1. L12 Ni₃Ge (space group Pm-3m, #221), at 8 GPa: DFT-r2SCAN cell volume per atom 10.7 Å^3/atom
2. face-centered cubic Ti, (111) plane strained biaxially by +1.6%, remaining dimensions unchanged: DFT-PBE computed bandgap energy 0.00 eV; vs measured: unstrained Ti (hexagonal): band gap 0 eV (a metal, no gap)